compound & system & theory & remark & activation barrier from reactants adsorbed at infinite separation [eV] \\
\hline
reaction Ru(acac)3* + O* → Ru(acac)2* + CH3C(O)2CHC(CH3)O* on Ru(10-15) & acac: acetylacetonate & RPBE//rev-vdW-DF2 & the saddle is only one stage's, and another may be higher; the barrier may be far too high, as the path may not begin at the reactant's lowest pose; DFT didn't follow the whole path & 2.39 \\